non-crystalline InGaZnO4, In atom (with a share of the trapped electrons; neighbours O at 2.18, 2.24 and 2.40 Å; nearest metal Ga at 2.77 Å; 2.56 Å from the defect) at an O vacancy holding one H (charge -1; as H on metal; the missing O was bonded to 1 In, 1 Ga and 1 Zn; nearest metals Ga at 1.8 Å, Zn at 2.1 Å, In at 2.6 Å, Zn at 2.7 Å and Zn at 3.3 Å)
functional: DFT-r2SCAN
remark: not checked against measurements; a learned potential made the glass; it may ionize in a larger cell; metals trap two of the electrons, and in HSE06 such forms are almost never as stable as charge +1; includes a lasting rearrangement of the glass; without the cell's charged background, about 0.2 eV higher per unit of positive charge; with the core hole its sign may differ
ΔEB(In 1s, initial state) with respect to the pristine-film In average: 0.43 eV
initial-state contribution to the In 1s binding energy shift, referenced to the same atom with no defect present: 0.36 eV

wurtzite AlN (P63mc, hexagonal), Sn_Al, charge +1, no free-carrier scattering, 1e20 defects/cm³, averaged over directions
functional: HSE06 (partly with r²SCAN force constants) + T-matrix and Boltzmann transport
remark: the same calculation in r2SCAN missed its lab check on dopants that give free carriers; the defect's scattering is probably a little low
lattice thermal conductivity κL at 300 K including only the force-constant perturbation of the defect: 277 W/m-K

Mo (Im-3m, cubic), freestanding 0.63 nm (100) film, 4 atomic layers, with 10.1 F atoms/nm² adsorbed in an ordered layer on the top face, 300 K, current along [011]
functional: DFT-r2SCAN
remark: not checked against measurements
conductance per unit width in the ballistic limit (Fermi energy shifted by -0.2 eV): 7.91 G₀/nm
conductance per unit width in the ballistic limit (Fermi energy shifted by -0.1 eV): 6.80 G₀/nm
conductance per unit width in the ballistic limit (Fermi energy shifted by +0.1 eV): 6.63 G₀/nm
conductance per unit width in the ballistic limit (Fermi energy shifted by +0.2 eV): 6.91 G₀/nm

gas-phase dissociation SiMe2(NMe2)2 → SiMe(NMe2)2 + CH3
functional: B2GP-PLYP-D3(BJ)//ωB97X-D3(BJ)
remark: not checked against measurements
bond dissociation energy (BDE) at 0 K: 3.83 eV